When ScRhNiGa (space group F-43m, no. 216) is calculated with PET-OMat-S (machine-learned potential) (remark: without LO-TO splitting), the highest zone-center phonon frequency is 255 cm-1.

When KCuCl₂ (space group I-42d, no. 122) is calculated with HSE12+SOC, the volume is 25.5 Å³/atom.

We ran HSE03+SOC on TaTiZnGa (space group I-4m2, no. 119) and found that its calculated band gap is 0.00 eV.

We ran HSE06 on Rb₂H₂Se (space group C2/c, no. 15) and found that its calculated band gap is 4.07 eV.

When Y2ZnAl (space group Amm2) is calculated with PET-MAD-S 1.6 (machine-learned potential), the bulk modulus is 53 GPa.

When Cu₄SnPbTe₆ (space group Cm, no. 8) is calculated with MS2 (remark: doubtful: it includes the strain energy of another functional's geometry), the formation energy is -0.07 eV/atom.

We ran r2SCAN on B11 TiCu ((110) plane strained biaxially by +1.5%) and found that its density of states within about 0.2 eV of the Fermi level is 0.588 states/eV per atom, its mean Fermi velocity is 3.907 10⁵ m/s, its energy relative to the unstrained cell is 5.298 meV/atom and its mean in-plane stress, positive in tension is 3.809 GPa.

We ran optB88-vdW on MgRhAgGa (space group F-43m, no. 216) and found that its density of states within about 0.2 eV of the Fermi level is 0.465 states/eV per atom and its mean Fermi velocity is 7.239 10⁵ m/s.

When ThCr2Si2-type BaRh2As2 (space group I4/mmm) is calculated with r2SCAN (remark: without LO-TO splitting), the highest zone-center phonon frequency is 245 cm-1.

We ran LDA (VWN) on Hf₃ZrCN₃ (space group Immm, no. 71) and found that its density of states within about 0.2 eV of the Fermi level is 0.263 states/eV per atom.

When Ba₂ZnSeO₆ (space group Fm-3m, no. 225) is calculated with r2SCAN, the volume is 12.7 Å³/atom.

We ran vdW-DF3-opt2 on CaLa₂SnO (space group P4/mmm, no. 123) and found that its density of states within about 0.2 eV of the Fermi level is 0.838 states/eV per atom.